Formula & Space group & Case & Functional & Bulk elastic modulus [GPa] \\
\hline
tetragonal NbMoGe$_4$ & No. 123 & - & PBEsol & 168 \\
Zn2SSe & P-4m2 & -2% biaxial strain in the (001) plane & PBEsol & 78 \\